formula, symmetry, case, functional, remark, result
BaCo3NiO8, R-3m, "Cu substituting for Ni, 1 in 4", HSE06, doubtful, calculated widest band gap in the vicinity of the Fermi level 0.674 eV; calculated E_LUMO − E_HOMO 0.674 eV
CrLiGe₂O₆, C2/c, "(001)-oriented surface, 10.2 Å thick layer", BEEF-vdW, -, IP 5.95 eV
Ba-Mg-In-Ga compound Ba₂Mg₄InGa₃, P4̄m2, -, r2SCAN+SOC, -, average DOS within approximately ±0.4 eV of the Fermi level 0.591 states/eV per atom
scheelite hafnium germanate, -, "(101)-oriented surface, 4.4 Å thick layer", vdW-DF3-opt1, -, IP 7.18 eV
zincblende indium phosphide, F4̄3m, "In-site Er, 1 out of 16", HSE06, -, calculated E_LUMO − E_HOMO 1.557 eV; total magnetic moment per cell 3 μ_B; highest spin moment of any atom 3.017 μ_B
gallium selenide (GaSe₂), P1̄, "2D sheet, number of layers: 1", r2SCAN+D3(BJ), -, IP 4.89 eV
Ti₅C₃P₂, R3̄m, "neutral H interstitial defect, supercell size: 40 atoms", r²SCAN, -, greatest distance moved by any host atom 0.116 Å
titanium tantalum niobium carbide (TiTa₃Nb₂C₃), P3m1, "neutral Ta on the Nb site (site 1 of 2), supercell size: 36 atoms", optB88-vdW, -, average DOS within approximately ±0.4 eV of the Fermi level 0.518 states/eV per atom
Co-Ni-Al compound CoNiAl₂, P4/mmm, -, PBEsol, -, lattice parameter a 2.857 Å; c-axis length 5.653 Å; theoretical density 6.177 g/cm³; average nearest-neighbor distance ⟨d_NN⟩ 2.458 Å; mean nearest-neighbour (NN) distance of cobalt for a coordination number of 12 2.581 Å
WTiGe₂Si₂, F222, -, BLYP, -, average DOS within approximately ±0.4 eV of the Fermi level 0.360 states/eV per atom
Ni3Fe, R-3m, "(11-20) surface, 6.2 Å film", HSE06, "doubtful: the run may have ended in a false, metastable or unconverged electronic or spin state", average DOS within approximately ±0.2 eV of the Fermi level 0.198 states/eV per atom; spin polarization ratio near the Fermi energy 11.05 %; highest spin moment of any atom 3.277 μ_B
NbTa₂CN₂, P3m1, "(112̄0)-oriented surface, 4.4 Å thick layer", PBEsol, -, average DOS within approximately ±0.2 eV of the Fermi level 0.884 states/eV per atom
GeSc2Te4, I-4m2, "(100) surface, 8.7 Å film", HSE06, -, calculated E_gap 1.17 eV
Rb2HgC4N4, Fd-3m, "P substituting for C, 1 in 16", PBEsol, -, total magnetic moment per cell 1 μ_B; highest spin moment of any atom 0.251 μ_B
BaCa2Mg2Sn2, R-3m, -, HSE06, -, average DOS within approximately ±0.4 eV of the Fermi level 0.188 states/eV per atom
zirconium titanium arsenide (ZrTiAs₂), P3̄m1, "(112̄0)-oriented surface, 3.7 Å thick layer", PBEsol, -, average DOS within approximately ±0.2 eV of the Fermi level 0.632 states/eV per atom